Simulation summary

Formula & Case & Theory & Remark & ⁶⁷Zn quadrupolar coupling constant C_Q [MHz] \\
\hline
amorphous InGaZnO$_{4}$ generated with a cooling rate of 270 K/ps & Zn atom (bonded to 5 O; 2.51 Å from the defect) at interstitial H (charge +1; as a hydroxyl; nearest metals Zn at 2.5 Å, Zn at 2.5 Å, In at 2.7 Å, Ga at 3.0 Å and Ga at 3.0 Å) & HSE06 on r2SCAN geometries & such values missed their lab check; a learned potential made the glass; the sign means little, as η is near 1 & 8.6 \\